First-principles data

HSE06 gives the neutral O interstitial (O_i) in Cd3Zn4Se7 (R3) (28-atom supercell, referenced to the pure elements) an E_f of 0.2 eV.

mBEEF predicts that neutral interstitial As (As_i) in B6P5As (Cm) (24-atom supercell, referenced to the pure elements) (remark: doubtful: it includes the strain energy of another functional's geometry) has an E_f of 8.8 eV.

SCAN+rVV10 gives the neutral Au vacancy (V_Au) in Ca2AuO2Br (R-3m) (24-atom supercell, referenced to the pure elements) (remark: doubtful: it includes the strain energy of another functional's geometry) an E_f of 2.4 eV.

LDA predicts that the neutral Mo vacancy (V_Mo) in Sc2MoCr (P4mm) (32-atom supercell, referenced to the pure elements) (remark: doubtful: it includes the strain energy of another functional's geometry) has an E_f of 3.0 eV.

optB86b-vdW gives the neutral Pb vacancy (V_Pb) in MgPb2S2Se (I4/mmm) (30-atom supercell, referenced to the pure elements) (remark: doubtful: it includes the strain energy of another functional's geometry) an E_f of 2.5 eV.

GAM predicts that a neutral Pt antisite on the Te site (Pt_Te) in a sheet of PtPd2Te3Se3 (36-atom supercell, referenced to the pure elements) (remark: doubtful: it includes the strain energy of another functional's geometry) has an E_f of 1.1 eV.

HSE06 gives the neutral Cr vacancy (V_Cr) in CrPt6Sb (P4/mmm) (32-atom supercell, referenced to the pure elements) (remark: doubtful: it includes the strain energy of another functional's geometry) an E_f of 2.1 eV.

PET-OMat-S (machine-learned potential) gives the neutral S vacancy (V_S) (next to 2 Cd and 2 Zn) in CdZn3S2Te2 (Pm) (32-atom supercell, referenced to the pure elements) an E_f of 2.6 eV.

HSE06 gives the neutral Ru vacancy (V_Ru) in CaRuFeSi2 (I-4m2) (25-atom supercell, referenced to the pure elements) (remark: doubtful: it includes the strain energy of another functional's geometry) an E_f of -2.0 eV.

MACE-MPA-0 (machine-learned potential) gives a neutral O interstitial in LiIrBi2O6 (R3) (30-atom cell, from the pure elements) an E_f of 0.7 eV.

r2SCAN predicts that the neutral K vacancy (V_K) (4-fold site) in K3LiIrO4 (C2/c) (36-atom supercell, referenced to the pure elements) has an E_f of 2.6 eV.

HSE06+D3(BJ) predicts that a neutral Cl antisite on the Br site (Cl_Br) in WCl3Br (Immm) (30-atom supercell, referenced to the pure elements) (remark: doubtful: it includes the strain energy of another functional's geometry) has an E_f of -0.2 eV.

r²SCAN+D3(BJ)+SOC gives a neutral Se vacancy (site 3 of 5) in Ga8Te3Se5 (Cm) (32-atom cell, from the pure elements) (remark: doubtful: it includes the strain energy of another functional's geometry) an E_f of 3.4 eV.

r2SCAN gives a neutral Sc vacancy in Sc2SeS (P63/mmc) (32-atom cell, from the pure elements) an E_f of 1.5 eV.

HSE06 predicts that a neutral Ni vacancy in Ca2NiC2 (P-3m1) (30-atom cell, from the pure elements) (remark: doubtful: it includes the strain energy of another functional's geometry) has an E_f of 1.9 eV.

r2SCAN gives the neutral vanadium vacancy (Vac_V) (site 3 of 3) in V5Ga2C3 (R-3m) (40-atom supercell, referenced to the pure elements) an E_f of 3.0 eV.

r²SCAN+SOC gives a neutral Ca vacancy in CaLa2Zn3 (P4/mmm) (24-atom cell, from the pure elements) (remark: doubtful: it includes the strain energy of another functional's geometry) an E_f of 2.1 eV.

PET-OMat-S (machine-learned potential) gives a neutral Si vacancy (site 5 of 6) in Si8CGe7 (Cm) (32-atom cell, from the pure elements) an E_f of 2.0 eV.

PET-MAD-S 1.6 (machine-learned potential) gives the neutral Ba vacancy (V_Ba) in Ba4Sb3 (I-43d) (28-atom simulation cell, Ba-rich chemical potentials) an E_f of 4.5 eV.

r2SCAN predicts that the neutral N interstitial (N_i) in K3ZrNb2O9 (P-3m1) (30-atom supercell, referenced to the pure elements) has an E_f of 1.4 eV.

HSE06 gives the neutral P vacancy (V_P) in Y2InP (R-3m) (28-atom supercell, referenced to the pure elements) (remark: doubtful: it includes the strain energy of another functional's geometry) an E_f of 4.1 eV.

PBEsol predicts that the neutral Co vacancy (V_Co) (next to 2 Co and 10 Pt) in Co3Pt13 (Amm2) (32-atom simulation cell, Co-rich chemical potentials) has an E_f of 1.2 eV.

r²SCAN+SOC predicts that the neutral N vacancy (V_N) in NbN (P-62m) (36-atom simulation cell, N-rich chemical potentials) has an E_f of 3.5 eV.

r2SCAN gives a neutral Li antisite on the Fe site (Li_Fe) in elpasolite-type K2LiFeF6 (Fm-3m) (40-atom supercell, referenced to the pure elements) an E_f of 4.5 eV.